Calculated properties

| compound | symmetry | system | method | remark | result |
|---|---|---|---|---|---|
| amorphous In-Ga-Zn oxide (In:Ga:Zn = 2:1:2) | - | In atom (bonded to 6 O; 3.77 Å from the defect) at an O vacancy (charge 0; the missing O was bonded to 2 Ga and 1 Zn; nearest metals Ga at 1.3 Å, Zn at 1.9 Å, Ga at 2.7 Å, Zn at 2.8 Å and In at 3.4 Å) | r²SCAN | such values missed their lab check, which had only other elements; a learned potential made the glass; includes a lasting rearrangement of the glass | ¹¹⁵In quadrupole coupling C_Q (eQV_zz/h) -94 MHz; quadrupolar asymmetry 0.07 |
| W(110) surface reaction step Zn(C2H5)2(s) + WF6(s) → Zn(C2H5)2F(s) + WF5(s), with (s) denoting an adsorbed surface species | - | - | r2SCAN+rVV10//rev-vdW-DF2 | this method puts whole depositions too far uphill; an adsorbed state has a lower form, perhaps behind a barrier; an adsorbate has partly split | reaction energy relative to isolated adsorbed species, without coadsorbate interactions -1.92 eV |
| gas-phase ligand exchange Mo((CH3)3CN)2(N(CH3)2)2 + AlH(CH3)2 → MoH((CH3)3CN)2(N(CH3)2) + Al(N(CH3)2)(CH3)2 | - | - | ωB97X-D3(BJ) | - | first reactant's reacting Mo–N bond length 1.96 angstrom; Mayer bond order (MBO) of the reactive Mo–N bond in the first reactant 0.81; Hirshfeld atomic charge on molybdenum in reactant 1 0.76 e; length of the reacting Al–H bond in the second reactant 1.59 angstrom; MBO of the reacting Al–H bond in reactant 2 0.94; aluminum partial charge in reactant 2 (Hirshfeld scheme) 0.55 e |
| MgO | Fm-3m | Al on Mg's site next to Ti on Mg's site, charge 0, spin 3/2, about C2v symmetry, nucleus: O with 1 Al at 1.99 Å and 5 Mg at 2.09 to 2.22 Å, 4.63 Å from the atom with the most spin, mean of 2 alike | r2SCAN on HSE06 geometries | - | ¹⁷O quadrupole coupling constant -1.62 MHz; spin density integrated over the atom's Voronoi cell 0.003 electrons |
| amorphous 5:1:6 indium-gallium-zinc oxide | - | In atom (bonded to 5 O; 3.27 Å from the defect) at interstitial H (charge -1; as H on metal; nearest metals In at 1.8 Å, Ga at 2.2 Å, Zn at 2.6 Å, Zn at 2.7 Å and Ga at 2.9 Å) | r²SCAN | such values missed their lab check, which had only other elements; a learned potential made the glass; usually not the lowest form at this charge | ¹¹⁵In quadrupole coupling C_Q (eQV_zz/h) 191 MHz; quadrupolar asymmetry 0.61 |
| aqueous cleavage of the Si-O bond of SiF-O at a corner of the cube Si8O12, whose other corners bear H (a cluster model of SiO2) by water | - | model with 3 extra explicit waters, reacting associatively in pure water | LC-ωPBE-D3(BJ)/SMD//B3LYP-D4 | this method missed its lab check; in ωB97M-V/SMD it lies below a neighboring minimum, so is no barrier from that side | Gibbs free energy of the first transition state (Si-O bond formation) relative to the separated reactants at 25 °C 51.7 kJ/mol |
| reaction Ru(cymene)(chd)* → Ru(cyclo[C(CH(CH2)(CH3))CHCHC(CH3)CHCH])(chd)* + H* on Ru(10-15) precovered with 5.9 O per nm² | - | 1.69 nm² cell, chd: 1,3-cyclohexadiene, cymene: p-cymene | harmonic transition-state theory on optB88-vdW//rev-vdW-DF2 | the same calculation in rev-vdW-DF2 missed its lab check on clean surfaces' barriers; the layer rearranges into a higher form than its reference, and a lower one may exist; the search may have missed a lower arrangement of the layer; may be too fast, as any rise to the separated fragments isn't counted | log10 of the reactive sticking coefficient at 300 °C, neglecting site blocking by the layer 0.0 |
| formation of BF2(OOH) and Si(OH)4 from H2O2 and Si(OH)3(OBF2) in aqueous solution | - | purely implicit solvation in pure water, undissociated molecules at 1 M | ωB97M-V/SMD//B3LYP-D4 | checked against only a few measurements | Gibbs free energy of reaction at 25 °C 12.8 kJ/mol; electronic energy of reaction 19.6 kJ/mol |
| 5-coordinated surface site of FeF3 (01-12) | - | vacancy left by removing a top Fe atom (originally bonded to 5 F) and 3 F, surface area of 1.33 nm² per cell | RPBE//r2SCAN+rVV10 | not checked against measurements | change in energy once the other metal atoms can change sites -0.06 eV |
| amorphous In-Ga oxide (In:Ga = 3:1) | - | H atom (of a hydroxyl; nearest O at 1.002 and 1.71 Å; its O has Ga at 2.04 Å (which has 5 O), In at 2.17 Å (5 O), In at 2.49 Å (5 O)) at an O vacancy holding two H (charge +2; as one H on metal and a hydroxyl; the missing O was bonded to 3 In and 1 Ga; nearest metals Ga at 2.0 Å, In at 2.1 Å, In at 2.2 Å, In at 2.4 Å and In at 3.6 Å) | LAK on r2SCAN geometries | such values missed their lab check, which had only other elements; a learned potential made the glass | electric quadrupole coupling constant C_Q of the ²H nucleus 0.189 MHz; quadrupolar asymmetry 0.05 |
| aqueous conversion of [Hf(C4H2O4)(OH)2(H2O)5] (dodecahedral, singlet, ligand bound by 1 carboxyl O) to [Hf(C4H3O4)(OH)3(H2O)2] (octahedral, singlet, ligand bound by 1 carboxyl O, protonated at carboxyl O) | - | balanced by liquid water; ligand, in any protonation state: maleate | PBE0-D3(BJ)/SMD//B3LYP-D4 with no outer waters | not checked against measurements | standard-state Gibbs free energy change (25 °C) -25.3 kJ/mol |
| SiC | P63mc | Mg on Si's site at the C core of the basal 90° Shockley partial, 4H polytype, Burgers vector 1/3⟨1-100⟩, line along ⟨11-20⟩, glide plane (0001), core structure: glide set, with the single-period reconstruction, one defect per 12.3 Å of line | HSE06 on r2SCAN geometries | not checked against measurements | stable q (core site, E_F − E_V = E_g/2) -1 e; most stable charge state in the bulk with the Fermi level at mid-gap -2 e; (0/-1) transition level above the bulk valence band maximum for the defect at the dislocation core 1.37 eV; (-1/-2) transition level above the bulk valence band maximum for the defect at the dislocation core 1.61 eV; ε(+1/0) − E_VBM in the bulk 0.32 eV; ε(0/-1) − E_VBM in the bulk 0.68 eV |
| HfSiO4 | I41/amd | B on Si's site next to F on O's site, in its lowest form at each charge | HSE06 | the supercell may bias an open shell's anisotropy; not checked against measurements | ∂E^f/∂ε_biax, (001) plane, tensile ε > 0, q = +1, E_F = VBM 20 meV/%; rate of change of the formation energy with uniaxial-stress tensile strain along [100], q = +1, Fermi energy at the valence band edge, lowest value over orientations -37 meV/%; strain coefficient of the formation energy (tension positive) for uniaxial loading along [100] with free lateral relaxation, most positive over orientations, charge +1, Fermi level at E_V 56 meV/% |
| a shorted capacitor of polar (Pca21) Hf0.5Zr0.5O2 (001) between Nb(001) electrodes | - | 8 cation planes thick, ordered alloy, bcc Nb strained to fit the film, abrupt single-domain model, polarization counted from cubic fluorite | r2SCAN+rVV10 | not checked against measurements | fraction of the bulk out-of-plane polarization retained at the center of the film 94 % |
| ordered In0.25Al0.75As | P-43m | interstitial oxygen atom (O_i), ordered structure, atoms exchanged with the bulk elements | r2SCAN with HSE06 band edges | a lower state may be missing; not checked against measurements | energy of defect formation with the Fermi level at the gap centre -1.86 eV; most stable charge state with the Fermi level at midgap -2 e |
| Si2N2O | Cmc21 | carbon-vacancy pair (CN–VN), q = +2 | r²SCAN | - | net Bader charge of one oxygen atom located 2.9 Å from the centre of the defect -1.62 e; net Bader charge of one oxygen atom located 3.3 Å from the centre of the defect -1.64 e; N Bader charge averaged over 2 atoms located 3.6 Å from the center of the defect -2.29 e; net Bader charge of one silicon atom located 3.9 Å from the centre of the defect 3.07 e; net Bader charge of one oxygen atom located 4.0 Å from the centre of the defect -1.62 e; net Bader charge of one nitrogen atom located 4.1 Å from the centre of the defect -2.30 e |